Computed values

Formula; System; Method; Remark; Maximum deposition temperature within the ALD window, scanned from 50 to 400 °C [°C]
Rh-on-Rh(100) thermal ALD, MeCpRh(CHD) pulse then H₂O pulse; doses: 10 Pa for 2 s then 100 Pa for 10 s, with 5 s purges, chd: 1,3-cyclohexadiene; a mean-field microkinetic model on r2SCAN+rVV10//rev-vdW-DF2 (worse than guessing on published processes); "this model missed its lab check; the model has no sink for the precursor's carbon, so any that stays limits growth; no sign that the precursor is stable; saturation is unsure, as dense layers rebuild the surface"; 400
Ir(hfac)(CO)₂/H₂O thermal ALD process for Ir on Ir(111); doses: 10 Pa for 2 s then 100 Pa for 10 s, with 5 s purges, hfac: hexafluoroacetylacetonate; a mean-field microkinetic model on optB88-vdW//rev-vdW-DF2 (worse than guessing on published processes); "this model missed its lab check; the model has no sink for the precursor's carbon, so any that stays limits growth; no sign that the precursor is stable"; 400
thermal ALD of Ni on Ni(111) from Ni(EtCp)2, then O2; doses: 10 Pa for 2 s then 100 Pa for 10 s, with 5 s purges; a mean-field microkinetic model on rev-vdW-DF2 (worse than guessing on published processes); "this model missed its lab check; the growth of metal is probably false, as such processes give oxides; may miss an oxide, with no Hubbard U; the model has no sink for the precursor's carbon, so any that stays limits growth; no sign that the precursor is stable; saturation is unsure, as dense layers rebuild the surface; rests on which adsorbates are assumed to crowd each other; the precursor may go on decomposing, so the real window may end far lower; the film may be impure"; 400